{"formula": "4H-SiC", "sg": "P63mc", "case": "Ga on Si's site next to a vacancy of C, in its lowest form at each charge", "xc": "DFT-HSE06", "remark": "not checked against measurements", "lowest eigenvalue of the elastic dipole tensor in charge state 0 (positive for lattice expansion) [eV]": -3.3, "P2 (q = 0), elastic dipole tensor eigenvalue with P1 ≤ P2 ≤ P3 (positive for expansion) [eV]": -1.4, "P1 in the 0 charge state (elastic dipole principal values ordered P1 ≥ P2 ≥ P3, positive for dilatation of the crystal) [eV]": 13.0}
{"formula": "bare β-Si3N4(0001)", "case": "C atom (in C2H5; bonded to 3 H and C) of reacted C2H6 (split into C2H5 (on Si) and H (on N)), coverage 0.67 per nm²", "xc": "PBEsol ΔSCF on r²SCAN+rVV10 geometries", "remark": "not checked against measurements; the surface is metastable, as it has a lower form; other products may be lower", "C 1s binding energy shift relative to C bonded to 3 H and C in gas-phase C2H6 [eV]": -0.81}
{"formula": "SiO2(101) (α-cristobalite) with a surface Cl density of 4.9 nm⁻²", "case": "one impact of a neutral 25 eV Ar atom, normal incidence at 0 K, aimed 0.1 Å off the highest Si, the path missing an Cl 1.9 Å above the top by 0.79 Å and a top-level Si by 0.10 Å, z measured downward from the host's highest atom, negative above it", "xc": "r²SCAN molecular dynamics", "remark": "one trajectory, not a mean", "kinetic energy carried by the projectile 40.1 fs into the trajectory [eV]": 6.74, "kinetic energy carried by the projectile 51 fs into the trajectory [eV]": 6.33, "kinetic energy carried by the projectile 74.7 fs into the trajectory [eV]": 5.59, "kinetic energy carried by the projectile 131 fs into the trajectory [eV]": 0.41, "kinetic energy carried by the projectile 242 fs into the trajectory [eV]": 0.61, "kinetic energy carried by the projectile 315.5 fs into the trajectory [eV]": 0.61}
{"formula": "cleavage of the Si–N bond of the silicon nitride cluster model SiF3-NHSiH3 by H3PO4 in aqueous solution", "case": "extra explicit waters: 3, etchant: 1 M, mechanism: associative", "xc": "ωB97M-V/SMD//B3LYP-D4", "remark": "this method missed its lab check", "relative Gibbs energy of intermediate 1 (adduct, 25 °C, separated reactants = 0) [kJ/mol]": 11.0}